| Formula | System | Theory | Remark | Result |
|---|---|---|---|---|
| InGaZnO₄ in a low-density amorphous state at 5.53 g/cm³ | Ga atom (bonded to 4 O; 3.58 Å from the defect) at an O vacancy (charge +2; the missing O was bonded to 1 In, 1 Ga and 1 Zn; nearest metals Ga at 2.0 Å, Zn at 2.1 Å, In at 2.3 Å, Ga at 2.6 Å and Ga at 3.3 Å) | LAK on r²SCAN geometries | such values missed their lab check; a learned potential made the glass; includes a lasting rearrangement of the glass | ⁷¹Ga QCC (C_Q) 22.1 MHz |
| amorphous In-Ga-Zn-O (In:Ga:Zn = 2:1:1) | Ga atom (with a share of the trapped electrons; neighbours O at 1.89, 1.90 and 1.96 Å; nearest metal In at 2.87 Å; 1.43 Å from the defect) at an O vacancy (charge 0; the missing O was bonded to 1 In, 1 Ga and 1 Zn; nearest metals Ga at 1.4 Å, In at 1.8 Å, Zn at 2.0 Å, In at 3.6 Å and In at 3.8 Å) | LAK on r²SCAN geometries | such values missed their lab check; a learned potential made the glass | ⁷¹Ga QCC (C_Q) -16.9 MHz; electric field gradient asymmetry parameter 0.74 |
| amorphous In-Ga-Zn-O (In:Ga:Zn = 2:2:1) | Ga atom (bonded to 4 O; 3.93 Å from the defect) at interstitial H (charge +1; as a hydroxyl; nearest metals Ga at 2.5 Å, Zn at 2.6 Å, In at 2.8 Å, In at 2.8 Å and In at 3.0 Å) | LAK on r²SCAN geometries | such values missed their lab check; a learned potential made the glass | ⁷¹Ga QCC (C_Q) -14.7 MHz |
| amorphous Ga₂O₃ | Ga atom (bonded to 4 O; 3.97 Å from the defect) at interstitial H (charge -1; as a hydroxyl; nearest metals Ga at 2.6 Å, Ga at 2.6 Å, Ga at 2.8 Å, Ga at 2.9 Å and Ga at 3.1 Å) | r2SCAN meta-GGA | such values missed their lab check; a learned potential made the glass; metals trap two of the electrons, and in HSE06 such forms are almost never as stable as charge +1; includes a lasting rearrangement of the glass | ⁷¹Ga QCC (C_Q) 26.9 MHz; electric field gradient asymmetry parameter 0.49 |